double perovskite MgLa2PtO6 | LDA (remark: doubtful: it includes the strain energy of another functional's geometry) | enthalpy of formation: -2.91 eV atom⁻¹
Hf3TiRh4Si4 (Pm) | r2SCAN | enthalpy of formation: -1.09 eV atom⁻¹
WHfS4 (C2/m) | HSE06 (remark: doubtful: it includes the strain energy of another functional's geometry) | enthalpy of formation: -1.01 eV atom⁻¹
Pt4Ag (R-3m) | PBEsol | enthalpy of formation: 0.00 eV atom⁻¹
Pd2AuIn2 (P4/mbm) | PBEsol | enthalpy of formation: -0.40 eV atom⁻¹
Ni6TiSi3Ge (Amm2) | PBEsol | enthalpy of formation: -0.61 eV atom⁻¹
Nb2Sn3 (Cmce) | PET-OMat-S (machine-learned potential) | enthalpy of formation: -0.13 eV atom⁻¹
TaMo4CN4 (P3m1) | r2SCAN (remark: doubtful: it includes the strain energy of another functional's geometry) | enthalpy of formation: -0.59 eV atom⁻¹
Rb3KZn2Pb2 (Pm) | HSE06 | enthalpy of formation: -0.15 eV atom⁻¹
Sr3Zn6Ga3Pb2Ge (Fmm2) | PET-OMAD-S (machine-learned potential) | enthalpy of formation: -0.33 eV atom⁻¹
In3GaTe2S2 (Pm) | r2SCAN+D3(BJ) | enthalpy of formation: -0.51 eV atom⁻¹
Cu3Ag4AuAl (Cm) | r2SCAN | enthalpy of formation: 0.00 eV atom⁻¹
Hg2Zn3Se4Te (R3m) | r2SCAN+D4 (remark: doubtful: it includes the strain energy of another functional's geometry) | enthalpy of formation: -0.51 eV atom⁻¹
SiSbSe3 (R-3) | r2SCAN (remark: doubtful: it includes the strain energy of another functional's geometry) | enthalpy of formation: -0.37 eV atom⁻¹
Pu2O3 (P-3m1) | PBEsol | enthalpy of formation: -3.14 eV atom⁻¹; vs measured: formation enthalpy -1656 kJ/mol (β (A), La2O3 type hexagonal)
La3Pt2Si4 (C2/m) | OFR2 (remark: doubtful: it includes the strain energy of another functional's geometry) | enthalpy of formation: -1.09 eV atom⁻¹
CsRbAg6Te4 (C2/m) | PBEsol | enthalpy of formation: -0.28 eV atom⁻¹
HfZrRuCo (F-43m) | PET-OMat-S (machine-learned potential) | enthalpy of formation: -0.51 eV atom⁻¹
TaNbC (P3m1) | HSE06 (remark: doubtful: it includes the strain energy of another functional's geometry) | enthalpy of formation: -0.73 eV atom⁻¹
HfTa4Nb5 (P4/mmm) | rev-vdW-DF2 (remark: doubtful: it includes the strain energy of another functional's geometry) | enthalpy of formation: 0.03 eV atom⁻¹
Zn2SnGeP4 (I-4) | HSE06 | enthalpy of formation: -0.26 eV atom⁻¹
Pt6Al7InSi (P1) | MACE-MPA-0 (machine-learned potential) | enthalpy of formation: -0.85 eV atom⁻¹
CsRu2AsP (Cmcm) | r2SCAN | enthalpy of formation: -0.63 eV atom⁻¹
CoPt2Ni4 (C2/m) | r2SCAN (remark: doubtful: it includes the strain energy of another functional's geometry) | enthalpy of formation: -0.04 eV atom⁻¹
In6Al2As7Sb (P3m1) | PBEsol | enthalpy of formation: -0.19 eV atom⁻¹
Hf4Ti3C3N4 (R3m) | PBEsol | enthalpy of formation: -1.49 eV atom⁻¹
Sn3GeSSe7 (Cm), two-dimensional crystal, layer count 1 | rVV10 | enthalpy of formation: -0.16 eV atom⁻¹
TlHCl2 (P21/m), two-dimensional crystal, layer count 1 | SCAN+rVV10 | enthalpy of formation: -0.85 eV atom⁻¹
In2SnGeGa2Te6 (Amm2) | PET-OMAD-S (machine-learned potential) | enthalpy of formation: -0.22 eV atom⁻¹
TaSn2S6 (C2/m) | BEEF-vdW (remark: doubtful: it includes the strain energy of another functional's geometry) | enthalpy of formation: -0.60 eV atom⁻¹
NaCaP (F-43m) | PET-OMat-S (machine-learned potential) | enthalpy of formation: -0.83 eV atom⁻¹
CsLaTe2 (R-3m) | BEEF-vdW (remark: doubtful: it includes the strain energy of another functional's geometry) | enthalpy of formation: -1.53 eV atom⁻¹